We ran PBE0-D3(BJ) on the gas-phase reaction Zn(SiH3)2 → Zn(SiH3) + SiH3 and found that its d(Zn-Si) to the leaving ligand in the reactant is 2.373 Å, its Wiberg-Mayer bond order to the leaving group (total) is 0.58, its relaxed force constant of the dissociating bond is 128 N/m, its QTAIM charge of the leaving ligand in the reactant is -0.15 e and its bond snapping energy (electronic, unrelaxed fragments) is 281 kJ mol⁻¹.